Within r²SCAN-D4//ωB97X-D3(BJ), the electron-induced heterolytic cleavage SiH2Cl → SiH2⁺ + Cl⁻ in the gas phase (remark: not checked against measurements) is found to have an E_th (thermochemical, 0 K) of 9.34 eV.

the electron-induced heterolytic cleavage CuF(NH2) → Cu(NH2)⁺ + F⁻ in the gas phase was studied in r²SCAN-D4//ωB97X-D3(BJ) (remark: not checked against measurements; the double hybrid and the other functionals disagree), where its E_th (thermochemical, 0 K) equals 9.34 eV.